Calculated properties

r2SCAN ΔSCF on r2SCAN+rVV10 geometries gives a C atom (bonded to O and Mo, and to Si and Ni of the surface) of intact adsorbed Mo(CO)6 on pristine NiSi(010) in the Pnma setting with b as the smallest lattice parameter (coverage 0.89 per nm²) (remark: not checked against measurements; the thin slab distorts; the surface is metastable, as it has a lower form; at best metastable, as a reacted form is lower; a bond of the surface opens) a core-level C 1s binding-energy shift (relative to C bonded to O and Mo in gaseous hexacarbonylmolybdenum, after adding the adsorbate-free surface's work function) of -4.64 eV, an initial-state part of the C 1s shift (relative to C bonded to O and Mo in gaseous hexacarbonylmolybdenum, after adding the adsorbate-free surface's work function) of -0.98 eV and a final-state (screening) part of the C 1s shift (relative to C bonded to O and Mo in gaseous hexacarbonylmolybdenum, after adding the adsorbate-free surface's work function) of -3.66 eV. harmonic transition-state theory on rev-vdW-DF2 gives the reaction SiH3N(CH3)2(a) → SiH2N(CH3)2(a) + H(a) on PtSi(011), Si termination, b < a < c axis convention (remark: this method missed its lab check on barriers; DFT didn't follow the whole path) a log10 of the forward rate constant in s⁻¹ (200 °C) of 8.7, a log10 of the forward rate constant in s⁻¹ (300 °C) of 9.3, a log10 of the forward rate constant in s⁻¹ (400 °C) of 9.7, a log10 of the backward rate constant in s⁻¹ (300 °C, per site at unit coverages) of 0.3 and a log10 of the reaction probability per collision from the gas (300 °C) of 0.0.